Calculated properties

crystal, symmetry, system, functional, remark, result
amorphous form of Ga₂O₃, -, "Ga atom (bonded to 5 O; 3.27 Å from the defect) at an O vacancy (charge +2; the missing O was bonded to 3 Ga; nearest metals Ga at 1.7 Å, Ga at 2.0 Å, Ga at 2.8 Å, Ga at 3.3 Å and Ga at 3.3 Å)", LAK on r²SCAN geometries, such values missed their lab check; a learned potential made the glass; includes a lasting rearrangement of the glass, quadrupole coupling C_Q of ⁷¹Ga 22.6 MHz
substitutional Sb on the Ta site in amorphous Ru₃₇Ta₃₇N₂₆, -, averaged over sites, r²SCAN, not checked against measurements; a learned potential made the glass; some hops differ from the host atom's; some hops end in hardly any well; only 2 sites gave a value; sites were chosen for an easy hop of the host's atom, activation energy of the vacancy hop relative to Ta's own (barrier difference less binding) -1.10 eV
amorphous form of InGaZnO₄, -, "O atom (bonded to 1 In, 1 Ga and 1 Zn; 3.31 Å from the defect) at an O vacancy holding one H (charge -1; as H on metal; the missing O was bonded to 1 In, 1 Ga and 1 Zn; nearest metals Zn at 1.7 Å, In at 1.9 Å, Ga at 2.3 Å, Ga at 2.6 Å and Ga at 3.1 Å)", HSE06 on r²SCAN geometries, "such values missed their lab check; a learned potential made the glass; it may ionize in a larger cell; metals trap two of the electrons, and in HSE06 such forms are almost never as stable as charge +1", quadrupole coupling C_Q of ¹⁷O 4.78 MHz
3C-silicon carbide, -, "rhodium on the silicon site, 3C polytype, charge 0, spin 1/2, about C3v symmetry, nucleus: C with 3 Si at 1.86 Å and 1 Rh at 2.03 Å, 2.03 Å from the atom with the most spin", HSE06, -, principal ¹³C hyperfine value (smallest in size) 11.2 MHz; principal ¹³C hyperfine value (middle in size) 11.2 MHz; principal ¹³C hyperfine value (largest in size) 65.2 MHz; core-polarization part of the isotropic ¹³C hyperfine coupling -20.2 MHz
bare W(110), -, "surface W atom (bonded to 10 W, and to 2 C and Mo of the adsorbate; 0.1 Å above the adsorbate-free surface's top heavy atom) beside intact adsorbed Mo(C6H6)2, coverage 0.88 per nm²", r²SCAN+rVV10, "partly dissociated, with a bond stretched by over 18%", shortest bond length W-W 2.68 Å; longest bond length W-W 3.25 Å; shortest bond length W-C (to the adsorbate) 2.32 Å; longest bond length W-C (to the adsorbate) 2.33 Å; bond length W-Mo (to the adsorbate) 2.98 Å
"Si₃H₈* → SiH₃SiHSiH₃* + H* step on PtSi(011) with Si termination, axes b < a < c, and 5.1 F per nm² preadsorbed", -, 1.58 nm² of surface per periodic cell, harmonic transition-state theory on r²SCAN+rVV10//rev-vdW-DF2, the same calculation in rev-vdW-DF2 missed its lab check on clean surfaces' barriers; it may split as it lands, log10 of the forward rate constant in s⁻¹ (200 °C) 8.5; log10 of the forward rate constant in s⁻¹ (300 °C) 9.1; log10 of the forward rate constant in s⁻¹ (400 °C) 9.6
GaN(0001) with 75% OH and 25% H₂O on the top-layer Ga sites, -, "F atom (in F6Mo; bonded to Mo, and to Ga of the surface; one of 2 alike) of reacted MoF6 (turned into F6MoO (with O from the slab, on Ga)), 0.95 nm⁻² coverage", r²SCAN ΔSCF on r²SCAN+rVV10 geometries, "not checked against measurements; the slab has an unscreened polarization field; the surface is metastable, as it has a lower form; other products may be lower", core-level F 1s binding-energy shift (relative to F bonded to Mo in gaseous MoF6) -3.17 eV; initial-state part of the F 1s shift (relative to F bonded to Mo in gaseous MoF6) -1.87 eV; final-state (screening) part of the F 1s shift (relative to F bonded to Mo in gaseous MoF6) -1.30 eV
orthorhombic molybdenum mononitride, Pnma, "V_N–Cl complex, Cl adjacent to 6 Mo and 7 N", r²SCAN, "rough, from a coarse k-mesh", relaxation volume 10.3 Å³